DFT results

MgO [Fm-3m], vacancy of Mg next to a vacancy of Mg, in its lowest form at each charge by DFT (r2SCAN) (remark: the supercell may bias an open shell's anisotropy; not checked against measurements) => lowest principal value of the defect elastic dipole, q = -2, Fermi energy at the valence-band maximum (expansion positive) 2.1 eV, intermediate principal double-force moment of the defect (elastic dipole, positive = expansive), charge -2, Fermi level at the top of the valence band 5.8 eV, elastic dipole tensor, max. principal value (q = -2, EF at VBM, > 0 for expansion) 10.5 eV